DFT results

amorphous HfO2 with 6.7 OH per nm², C atom (in a molecule with no bond to the surface; bonded to H and 2 C; one of 2 alike) of intact adsorbed pyrrole, coverage 0.84 per nm²
functional: PBEsol ΔSCF on r2SCAN+rVV10 geometries
remark: its lab check passed, but had no case like this; one small patch, and a learned potential made the glass
core-level C 1s binding energy (from the vacuum level of the adsorbate-free surface, calibrated to one measured line): 289.08 eV